Simulation summary

formula & case & method & remark & result \\
\hline
Al(CH$_3$)F$_2$(ads) → Al(CH$_3$)F(ads) + F(ads) on Al-terminated γ-TiAl(110) & - & RPBE//rev-vdW-DF2 & - & forward barrier E$_a$,fwd, referenced to the adsorbed reactant 0.59 eV; transition-state energy referenced to the vapour-phase reactant -0.70 eV \\
Ru on Pd's site in amorphous Pd80Si20 & mean over sites & r2SCAN meta-GGA & a learned potential made the glass & Ru Bader charge -0.20 e; QTAIM atomic volume of Ru 15.8 Å³; m_Ru 0.6 μB; shortest Ru–X distance (X = any atom) 2.35 Å \\
interstitial O$_2$ in a-In$_2$O$_3$ & at a site beside a void where it rests at charge 0 as a triplet O2 molecule, with O bonded to In at 2.62 Å, In at 2.64 Å, and O bonded to no metal & HSE06 (relaxed in HSE06) & a learned potential made the glass; not checked against measurements, and a related check on crystals missed; one site in one model & trap depth E$_c$ − E$_t$ (0/2−) 0.24 eV; trap depth E$_c$ − E$_t$ (0/1−) 0.44 eV; trap depth E$_c$ − E$_t$ (1−/2−) 0.03 eV \\
the gas-phase protolysis Ru(CH3)Cp(CO)2 + HCl → RuCpCl(CO)2 + CH4 & - & ωB97X-D3(BJ) & - & ΔS$_{rxn}$ at 298 K and 1 bar -1.2 J/(mol K); ΔZPVE from reactants to products 6.1 kJ/mol \\